Relaxed structures from a DFT study of Te on Ge's site at the 90° Shockley partial in Ge (Fd-3m)

They can include metastable forms and reference structures, such as a clean host or a free molecule. Learned potentials proposed many of the starting structures, and made any amorphous part.

The defect in the dipole's cell (Ge575Te, charge -2), relaxed in r2SCAN:
576
Lattice="19.6782 -19.7375 0.0104 21.9969 19.7375 -0.0297 0 0 16.0607" pbc="T T T"
Ge 20.514 -16.857 0.038
Ge 22.794 -16.022 0.028
Ge 15.737 -13.562 0.037
Ge 22.694 -13.567 0.021
Ge 18.056 -12.736 0.034
Ge 24.971 -12.706 0.012
Ge 11.013 -10.308 0.029
Ge 18.02 -10.269 0.023
Ge 24.932 -10.269 0.006
Ge 13.345 -9.456 0.009
Ge 20.341 -9.451 0.017
Ge 20.368 -6.988 0.012
Ge 29.526 -6.251 0.001
Ge 15.726 -6.156 0.01
Ge 22.691 -6.164 0.004
Ge 8.615 -6.145 0.013
Ge 8.53 -3.668 0.001
Ge 15.829 -3.687 0.006
Ge 22.795 -3.702 0.001
Ge 3.832 -2.878 0.026
Ge 18.2 -2.876 0.003
Ge 18.523 -0.424 0.004
Ge 7.68 2.916 -0.001
Ge 21.156 2.874 -0.01
Ge 35.515 2.866 0.037
Ge 14.364 3.021 0.012
Ge 30.621 3.576 0.032
Ge 23.503 3.702 -0.012
Ge 37.837 3.71 0.026
Ge 16.666 3.769 -0.004
Ge 30.654 6.078 0.011
Ge 16.725 6.205 -0.003
Ge 23.616 6.163 -0.011
Ge 33.006 6.919 0.014
Ge 19.029 7.013 -0.009
Ge 25.958 6.972 -0.006
Ge 25.987 9.442 -0.007
Ge 19.047 9.463 -0.005
Ge 14.456 10.259 0.011
Ge 21.353 10.284 -0.011
Ge 28.32 10.259 0.007
Ge 14.419 12.692 0.037
Ge 21.317 12.741 -0.008
Ge 28.293 12.737 -0.006
Ge 16.703 13.528 -0.008
Ge 23.623 13.564 -0.01
Ge 23.526 16.024 -0.004
Ge 18.895 16.835 0.012
Ge 31.794 -3.073 0.064
Ge 3.512 -0.414 0.094
Ge 38.316 -0.442 0.051
Ge 1.151 0.417 0.056
Ge 7.959 0.45 0.075
Ge 13.927 0.643 0.27
Ge 32.23 -0.731 0.4
Ge 11.609 0.65 1.304
Ge 11.048 3.002 1.84
Ge 12.234 -3.579 1.874
Ge 28.769 -0.464 1.936
Te 34.54 -0.484 1.894
Ge 24.338 0.406 1.928
Ge 8.719 7.064 1.937
Ge 19.352 -16.013 2.048
Ge 19.241 -13.555 2.038
Ge 26.128 -13.529 2.004
Ge 14.513 -12.795 2.048
Ge 21.542 -12.733 2.028
Ge 14.505 -10.299 2.024
Ge 21.501 -10.276 2.021
Ge 28.372 -10.253 1.978
Ge 16.842 -9.46 2.034
Ge 30.687 -9.501 1.995
Ge 9.841 -9.441 2.034
Ge 23.801 -9.444 2.017
Ge 30.664 -7.085 1.996
Ge 16.873 -6.981 2.028
Ge 23.821 -6.993 2.012
Ge 9.845 -6.933 2.016
Ge 19.216 -6.166 2.023
Ge 26.128 -6.178 1.999
Ge 12.195 -6.083 1.953
Ge 5.035 -3.689 2.038
Ge 19.322 -3.7 2.02
Ge 26.215 -3.726 1.997
Ge 35.15 -3.092 2.01
Ge 21.668 -2.872 2.007
Ge 28.523 -2.927 2.017
Ge 7.356 -2.828 2.047
Ge 14.673 -2.813 1.994
Ge 21.965 -0.417 1.983
Ge 17.492 0.428 2.033
Ge 4.275 2.885 2.027
Ge 17.725 2.885 2.007
Ge 24.661 2.858 1.982
Ge 27.056 3.639 1.978
Ge 20.045 3.711 2.002
Ge 6.519 3.767 1.987
Ge 13.277 3.9 1.993
Ge 34.176 6.032 2.022
Ge 27.135 6.122 1.989
Ge 20.151 6.169 1.998
Ge 13.303 6.306 2.004
Ge 29.496 6.916 2.035
Ge 15.612 7.041 2.006
Ge 22.471 6.997 1.997
Ge 29.511 9.421 2.011
Ge 15.611 9.468 2.014
Ge 22.503 9.459 1.999
Ge 17.901 10.292 2.001
Ge 24.825 10.28 1.999
Ge 17.864 12.739 2.004
Ge 24.799 12.747 2.001
Ge 20.157 13.557 2.004
Ge 27.119 13.58 2.004
Ge 20.061 16.005 2.013
Ge 22.339 16.85 2.004
Ge 22.046 19.313 2.021
Ge 17.058 -16.848 2.058
Ge 32.95 -6.278 2.078
Ge 32.855 -3.85 2.109
Ge 15.182 -0.384 2.079
Ge 4.685 0.436 2.101
Ge 39.407 0.429 2.053
Ge 31.725 2.723 2.086
Ge 34.194 3.498 2.074
Ge 7.096 -0.355 2.201
Ge 31.076 0.312 2.319
Ge 11.752 -0.359 3.606
Ge 11.129 -2.763 3.912
Ge 27.651 0.373 3.925
Ge 9.895 3.856 3.864
Ge 9.878 6.278 3.92
Ge 22.802 -16.011 4.046
Ge 15.753 -13.567 4.047
Ge 22.697 -13.56 4.036
Ge 18.067 -12.736 4.046
Ge 24.982 -12.729 4.023
Ge 11.009 -10.309 4.035
Ge 18.029 -10.273 4.036
Ge 24.938 -10.286 4.019
Ge 20.347 -9.454 4.03
Ge 27.229 -9.468 3.995
Ge 13.336 -9.432 4.024
Ge 20.372 -6.994 4.024
Ge 27.225 -7.042 4.004
Ge 13.35 -6.927 3.992
Ge 29.534 -6.309 4.003
Ge 22.688 -6.164 4.019
Ge 8.68 -6.06 4.034
Ge 15.709 -6.129 4.034
Ge 29.551 -3.905 4.007
Ge 22.789 -3.709 4.011
Ge 15.785 -3.648 4.036
Ge 8.672 -3.539 4.023
Ge 3.805 -2.884 4.039
Ge 18.178 -2.862 4.031
Ge 25.108 -2.888 4.001
Ge 25.34 -0.433 3.977
Ge 1.168 0.425 4.044
Ge 20.866 0.418 4.025
Ge 36.105 0.391 4.005
Ge 28.17 2.799 4.017
Ge 14.303 2.912 3.974
Ge 21.168 2.873 4.004
Ge 7.631 3.015 4.021
Ge 16.612 3.719 4.01
Ge 23.516 3.699 3.992
Ge 37.849 3.709 4.033
Ge 16.705 6.172 4.009
Ge 23.625 6.165 3.997
Ge 33.005 6.919 4.027
Ge 19.013 6.994 4.003
Ge 25.97 6.977 3.994
Ge 12.166 7.075 4.01
Ge 19.038 9.447 4.003
Ge 12.155 9.495 4.014
Ge 26.005 9.456 3.999
Ge 14.467 10.261 4.027
Ge 21.344 10.274 4.008
Ge 28.342 10.29 4.011
Ge 21.311 12.73 4.012
Ge 28.339 12.786 4.003
Ge 16.717 13.557 4.013
Ge 23.613 13.557 4.008
Ge 23.509 16.014 4.013
Ge 18.934 16.857 4.028
Ge 20.525 -16.85 4.056
Ge 36.339 -3.72 4.062
Ge 3.493 -0.419 4.051
Ge 18.497 -0.409 4.08
Ge 38.41 -0.423 4.102
Ge 14.042 0.452 4.057
Ge 35.56 2.815 4.064
Ge 30.62 3.55 4.127
Ge 30.655 6.061 4.067
Ge 14.446 12.688 4.056
Ge 31.781 -3.008 4.168
Ge 8.062 0.626 4.306
Ge 31.26 -0.645 4.651
Ge 10.372 0.64 5.342
Ge 28.935 -0.638 5.724
Ge 10.932 2.981 5.869
Ge 26.129 -13.511 6.045
Ge 21.542 -12.735 6.048
Ge 14.529 -10.263 6.03
Ge 21.497 -10.279 6.04
Ge 28.386 -10.257 5.997
Ge 23.798 -9.453 6.027
Ge 30.686 -9.457 6.03
Ge 9.839 -9.446 6.043
Ge 16.86 -9.444 6.04
Ge 16.886 -6.975 6.031
Ge 23.813 -7.006 6.025
Ge 30.678 -7.036 6.034
Ge 9.844 -6.94 6.036
Ge 19.226 -6.164 6.031
Ge 26.118 -6.201 6.013
Ge 12.191 -6.089 6.015
Ge 26.175 -3.764 6.011
Ge 5.021 -3.709 6.034
Ge 19.334 -3.703 6.026
Ge 12.218 -3.587 5.983
Ge 28.478 -3.013 5.989
Ge 21.677 -2.872 6.021
Ge 35.173 -2.886 6.048
Ge 7.322 -2.824 6.023
Ge 21.973 -0.42 6.025
Ge 34.977 -0.416 5.981
Ge 24.301 0.425 5.999
Ge 4.281 2.898 6.043
Ge 17.709 2.876 6.018
Ge 24.638 2.875 6.007
Ge 13.241 3.745 5.993
Ge 20.038 3.703 6.008
Ge 27.013 3.682 6.003
Ge 6.529 3.792 6.049
Ge 34.237 6.148 6.037
Ge 13.274 6.19 5.999
Ge 20.146 6.166 6.01
Ge 27.117 6.151 6.01
Ge 8.737 7.049 5.955
Ge 15.579 6.998 6.017
Ge 22.471 6.986 6.007
Ge 29.472 6.954 6.04
Ge 15.596 9.439 6.03
Ge 22.502 9.448 6.011
Ge 29.502 9.444 6.023
Ge 17.894 10.265 6.01
Ge 24.825 10.266 6.01
Ge 17.868 12.711 6.011
Ge 24.794 12.733 6.011
Ge 20.157 13.556 6.024
Ge 27.111 13.562 6.011
Ge 20.07 16.009 6.034
Ge 22.353 16.854 6.03
Ge 17.056 -16.851 6.077
Ge 19.351 -16.017 6.07
Ge 19.241 -13.558 6.057
Ge 14.561 -12.739 6.051
Ge 32.978 -6.257 6.074
Ge 32.961 -3.836 6.12
Ge 14.628 -2.814 6.069
Ge 6.816 -0.386 6.134
Ge 4.514 0.431 6.088
Ge 17.32 0.432 6.09
Ge 39.509 0.442 6.077
Ge 32.01 2.799 6.119
Ge 34.332 3.677 6.055
Ge 22.146 19.327 6.069
Ge 14.896 -0.345 6.196
Ge 32.668 0.392 6.358
Ge 10.231 -0.389 7.618
Ge 27.922 0.345 7.814
Ge 10.851 -2.8 7.918
Ge 25.502 -0.431 7.937
Ge 9.896 3.841 7.91
Ge 24.983 -12.69 8.045
Ge 24.95 -10.249 8.037
Ge 13.344 -9.451 8.038
Ge 20.343 -9.448 8.047
Ge 27.25 -9.431 8.006
Ge 13.373 -6.963 8.009
Ge 20.369 -6.986 8.043
Ge 27.265 -6.992 8.019
Ge 15.725 -6.154 8.04
Ge 22.692 -6.162 8.035
Ge 29.571 -6.188 8.035
Ge 8.614 -6.143 8.043
Ge 36.326 -3.785 8.019
Ge 8.529 -3.666 8.032
Ge 15.826 -3.685 8.037
Ge 22.795 -3.7 8.031
Ge 29.603 -3.744 8.035
Ge 18.196 -2.874 8.033
Ge 25.124 -2.875 8.015
Ge 18.52 -0.423 8.035
Ge 38.363 -0.425 8.037
Ge 20.85 0.425 8.013
Ge 36.052 0.386 7.989
Ge 28.213 2.81 7.969
Ge 7.68 2.916 8.031
Ge 21.154 2.876 8.02
Ge 14.364 3.02 8.041
Ge 30.628 3.585 8.049
Ge 23.501 3.704 8.017
Ge 16.665 3.769 8.024
Ge 30.654 6.086 8.035
Ge 16.725 6.205 8.024
Ge 23.614 6.165 8.019
Ge 9.87 6.263 7.963
Ge 33 6.942 8.035
Ge 12.169 7.037 8.001
Ge 19.028 7.015 8.019
Ge 25.957 6.973 8.022
Ge 25.986 9.443 8.023
Ge 12.161 9.458 8.007
Ge 19.047 9.466 8.023
Ge 14.46 10.257 8.04
Ge 21.354 10.282 8.022
Ge 28.319 10.26 8.034
Ge 21.32 12.737 8.029
Ge 28.292 12.738 8.024
Ge 16.718 13.518 8.015
Ge 23.626 13.562 8.025
Ge 23.53 16.021 8.034
Ge 18.9 16.844 8.032
Ge 20.532 -16.851 8.078
Ge 22.808 -16.013 8.065
Ge 15.742 -13.562 8.067
Ge 22.707 -13.556 8.054
Ge 18.059 -12.733 8.064
Ge 11.009 -10.293 8.057
Ge 18.022 -10.267 8.054
Ge 3.837 -2.879 8.064
Ge 1.207 0.427 8.132
Ge 7.956 0.45 8.11
Ge 35.537 2.824 8.062
Ge 37.839 3.71 8.058
Ge 14.434 12.688 8.07
Ge 31.915 -2.977 8.152
Ge 3.548 -0.413 8.155
Ge 13.928 0.642 8.3
Ge 32.488 -0.631 8.641
Ge 11.61 0.649 9.333
Ge 34.773 -0.621 9.786
Ge 12.234 -3.577 9.905
Ge 28.772 -0.448 9.946
Ge 11.049 3.001 9.869
Ge 26.132 -13.527 10.036
Ge 28.377 -10.25 10.009
Ge 30.69 -9.496 10.022
Ge 23.803 -9.44 10.046
Ge 30.678 -7.079 10.024
Ge 23.825 -6.989 10.04
Ge 9.844 -6.928 10.048
Ge 26.134 -6.17 10.027
Ge 12.194 -6.08 9.984
Ge 19.318 -3.699 10.049
Ge 26.222 -3.718 10.022
Ge 35.209 -3.01 10.04
Ge 21.663 -2.871 10.034
Ge 28.531 -2.91 10.048
Ge 14.672 -2.811 10.025
Ge 21.961 -0.416 10.012
Ge 24.332 0.409 9.954
Ge 17.724 2.887 10.037
Ge 24.658 2.86 10.009
Ge 34.174 3.535 10.048
Ge 27.053 3.642 10.004
Ge 20.044 3.714 10.032
Ge 6.524 3.769 10.022
Ge 13.277 3.898 10.023
Ge 27.132 6.125 10.017
Ge 34.165 6.057 10.036
Ge 20.149 6.172 10.028
Ge 13.304 6.303 10.033
Ge 15.613 7.036 10.034
Ge 22.471 6.997 10.029
Ge 8.722 7.067 9.967
Ge 29.509 9.427 10.039
Ge 15.614 9.461 10.042
Ge 22.502 9.458 10.032
Ge 17.903 10.288 10.033
Ge 24.825 10.279 10.031
Ge 17.864 12.732 10.036
Ge 24.799 12.745 10.035
Ge 20.152 13.56 10.036
Ge 27.12 13.577 10.037
Ge 20.051 16.011 10.039
Ge 22.332 16.849 10.038
Ge 17.058 -16.856 10.082
Ge 19.35 -16.014 10.079
Ge 19.239 -13.557 10.067
Ge 14.507 -12.79 10.07
Ge 21.541 -12.732 10.059
Ge 14.503 -10.295 10.053
Ge 21.502 -10.275 10.05
Ge 16.839 -9.459 10.063
Ge 9.838 -9.433 10.064
Ge 16.871 -6.98 10.058
Ge 32.965 -6.285 10.111
Ge 19.213 -6.166 10.052
Ge 5.037 -3.692 10.073
Ge 7.358 -2.829 10.082
Ge 15.183 -0.383 10.11
Ge 17.492 0.43 10.065
Ge 39.379 0.418 10.073
Ge 31.71 2.762 10.12
Ge 4.282 2.886 10.064
Ge 29.492 6.924 10.058
Ge 22.031 19.312 10.064
Ge 32.949 -3.865 10.154
Ge 7.109 -0.356 10.245
Ge 4.704 0.438 10.154
Ge 31.067 0.358 10.336
Ge 11.754 -0.358 11.636
Ge 11.129 -2.762 11.944
Ge 35.753 0.353 11.895
Ge 9.898 3.852 11.894
Ge 9.878 6.274 11.949
Ge 24.935 -10.288 12.048
Ge 27.227 -9.47 12.024
Ge 27.223 -7.044 12.031
Ge 13.35 -6.926 12.022
Ge 29.532 -6.313 12.026
Ge 22.684 -6.167 12.045
Ge 29.553 -3.909 12.028
Ge 22.783 -3.71 12.034
Ge 25.101 -2.886 12.021
Ge 25.342 -0.429 11.999
Ge 38.17 -0.438 12.017
Ge 27.657 0.374 11.951
Ge 28.16 2.805 12.046
Ge 35.492 2.827 12.028
Ge 14.304 2.913 12.006
Ge 21.167 2.874 12.034
Ge 16.613 3.719 12.041
Ge 23.516 3.698 12.023
Ge 37.815 3.684 12.046
Ge 16.706 6.172 12.041
Ge 23.626 6.164 12.028
Ge 19.013 6.995 12.037
Ge 25.971 6.975 12.026
Ge 12.165 7.069 12.038
Ge 19.037 9.448 12.038
Ge 12.152 9.486 12.041
Ge 26.005 9.454 12.03
Ge 21.342 10.276 12.041
Ge 28.342 10.289 12.043
Ge 21.306 12.733 12.044
Ge 28.341 12.784 12.036
Ge 23.61 13.556 12.041
Ge 23.503 16.014 12.043
Ge 18.888 16.85 12.046
Ge 20.52 -16.853 12.085
Ge 22.799 -16.012 12.077
Ge 15.729 -13.584 12.071
Ge 22.693 -13.562 12.066
Ge 18.049 -12.751 12.072
Ge 24.979 -12.731 12.053
Ge 11.007 -10.304 12.064
Ge 18.019 -10.283 12.064
Ge 20.339 -9.461 12.058
Ge 13.334 -9.429 12.053
Ge 20.367 -6.999 12.052
Ge 8.682 -6.061 12.067
Ge 15.709 -6.129 12.065
Ge 36.315 -3.762 12.077
Ge 15.785 -3.647 12.067
Ge 8.674 -3.541 12.057
Ge 3.801 -2.885 12.071
Ge 18.177 -2.861 12.062
Ge 3.478 -0.422 12.088
Ge 18.498 -0.408 12.111
Ge 1.143 0.422 12.083
Ge 20.868 0.419 12.056
Ge 14.043 0.453 12.088
Ge 7.636 3.012 12.053
Ge 30.644 6.082 12.095
Ge 32.998 6.927 12.051
Ge 14.466 10.239 12.056
Ge 14.444 12.657 12.083
Ge 16.708 13.532 12.053
Ge 31.785 -3.015 12.161
Ge 30.596 3.583 12.151
Ge 8.076 0.626 12.342
Ge 31.208 -0.655 12.604
Ge 10.38 0.642 13.377
Ge 28.924 -0.659 13.753
Ge 10.937 2.983 13.901
Ge 28.379 -10.267 14.025
Ge 26.107 -6.21 14.039
Ge 12.191 -6.09 14.047
Ge 26.153 -3.772 14.03
Ge 12.22 -3.588 14.014
Ge 28.452 -3.033 14.001
Ge 34.818 -0.455 13.997
Ge 24.311 0.421 14.03
Ge 39.317 0.409 14.043
Ge 24.638 2.872 14.039
Ge 13.244 3.747 14.024
Ge 20.04 3.702 14.04
Ge 27.011 3.681 14.038
Ge 27.117 6.15 14.043
Ge 13.274 6.191 14.03
Ge 20.147 6.165 14.042
Ge 8.734 7.041 13.984
Ge 22.472 6.985 14.039
Ge 22.502 9.448 14.042
Ge 17.892 10.262 14.049
Ge 24.825 10.265 14.041
Ge 17.86 12.709 14.05
Ge 24.794 12.732 14.041
Ge 27.111 13.56 14.041
Ge 17.021 -16.86 14.093
Ge 19.328 -16.031 14.091
Ge 19.224 -13.57 14.084
Ge 26.125 -13.516 14.074
Ge 14.553 -12.745 14.08
Ge 21.528 -12.745 14.076
Ge 14.526 -10.267 14.058
Ge 21.487 -10.288 14.068
Ge 9.84 -9.451 14.078
Ge 23.789 -9.462 14.055
Ge 30.678 -9.472 14.056
Ge 16.857 -9.448 14.07
Ge 30.661 -7.055 14.059
Ge 16.885 -6.978 14.061
Ge 23.803 -7.014 14.053
Ge 9.846 -6.943 14.069
Ge 32.963 -6.286 14.089
Ge 19.225 -6.167 14.061
Ge 32.919 -3.873 14.125
Ge 5.021 -3.711 14.063
Ge 19.335 -3.705 14.055
Ge 21.68 -2.873 14.05
Ge 35.126 -2.914 14.056
Ge 7.322 -2.825 14.053
Ge 14.629 -2.814 14.1
Ge 21.979 -0.421 14.055
Ge 4.516 0.43 14.112
Ge 17.321 0.432 14.122
Ge 31.971 2.821 14.133
Ge 4.279 2.895 14.072
Ge 17.709 2.876 14.05
Ge 34.306 3.667 14.065
Ge 6.528 3.788 14.078
Ge 34.228 6.143 14.057
Ge 15.58 6.995 14.05
Ge 29.471 6.957 14.079
Ge 15.594 9.434 14.064
Ge 29.502 9.445 14.057
Ge 20.144 13.562 14.051
Ge 20.051 16.019 14.053
Ge 22.335 16.853 14.055
Ge 22.023 19.318 14.058
Ge 6.818 -0.387 14.162
Ge 14.896 -0.345 14.227
Ge 32.518 0.398 14.32
Ge 10.234 -0.389 15.649
Ge 10.852 -2.801 15.949
Ge 27.934 0.335 15.854
Ge 36.012 0.432 15.928
Ge 9.896 3.842 15.94
Ge 27.229 -9.461 16.034
Ge 13.374 -6.967 16.039
Ge 27.228 -7.032 16.048
Ge 29.51 -3.828 16.047
Ge 36.311 -3.76 16.025
Ge 25.125 -2.879 16.046
Ge 25.51 -0.435 15.973
Ge 20.855 0.422 16.043
Ge 28.209 2.803 16.003
Ge 9.869 6.263 15.993
Ge 12.168 7.038 16.032
Ge 12.157 9.458 16.037
